Calculated properties

At the r²SCAN+rVV10 level, a substitutional Sb impurity at the S site in greenockite (CdS) (remark: this charge state isn't settled) shows a distance between Sb and its nearest neighbor Cd in the +1 charge state of 2.78 Å and an off-center displacement of Sb (charge state +1) of 0.03 Å.